First-principles data

DFT (r2SCAN) gives RbScCr₂O₈ in C2/m, No. 12 a Rb 4p orbital occupancy per atom of 6.0, a barycentre of the filled part of the Rb 4p band referenced to the valence band edge Ev of -7.97 eV, a Sc 3d orbital occupancy per atom of 1.1, a barycentre of the filled part of the Sc 3d band referenced to the valence band edge Ev of -2.74 eV, a Cr 3d orbital occupancy per atom of 3.9 and a barycentre of the filled part of the Cr 3d band referenced to the valence band edge Ev of -3.59 eV.
DFT (r2SCAN) predicts that Mg8RuPd2 in Immm has a DOS(EF) of 0.41 per eV per atom.